Computed values

Ni5GeS2 in I4/mmm, O substituting for S, 1 in 8 by r2SCAN+rVV10 => degree of spin polarisation around EF 2.51 %, largest local magnetic moment (spin contribution) 0.478 μ_B
Al2NiTi, film, in (001) orientation,, about 12 Å thick (on the ordered crystal's own axes), with Cu for the outermost Al by DFT (PBEsol) => electron work function 4.51 eV
Ru2PbO6 in P-31m, neutral Pb-on-Ru antisite defect (Pb_Ru), 27-atom cell, from the pure elements by r2SCAN+rVV10 (remark: doubtful: the cells may be in different spin or electronic states, so their differences needn't come from the stated change) => formation energy -0.26 eV
SnLaMg in P63/mmc, neutral La vacancy (V_La) (site 1 of 2), 36-atom cell, from the pure elements by DFT (PBEsol) => formation energy 3.04 eV
Fe7Co2 in P-3m1 by hybrid DFT (HSE06) => density of states N(E) averaged over approximately EF ± 0.2 eV 0.372 states/eV per atom, degree of spin polarisation around EF -54.76 %, largest local magnetic moment (spin contribution) 3.027 μ_B
CdAl4Sb4S in R3m by B1WC => theoretical largest energy gap near the Fermi level 1.391 eV, theoretical gap between the highest occupied and lowest unoccupied levels 1.391 eV
Co2RhIr(100) slab in I-4m2, 5.4 Å film by HSEsol => electron work function 4.70 eV
RuNiCu4Al6 in P4mm by DFT (PBEsol) => density of states N(E) averaged over approximately EF ± 0.4 eV 0.257 states/eV per atom